| compound | symmetry | theory | remark | ΔH_f [eV/atom] |
|---|---|---|---|---|
| CuAl2Se4 | #121 | SOGGA | - | -0.54 |
| TaMoSi | #62 | optB86b-vdW | doubtful: it includes the strain energy of another functional's geometry | -0.44 |